Calculated properties

compound & functional & work of separation [J/m²] & shortest distance across [Å] & interface dipole [eV] \\
\hline
P42/mnm TiO2(110) on I41/a SrAu2O4(112) & r²SCAN+rVV10 & 1.54 & 1.67 & -0.808 \\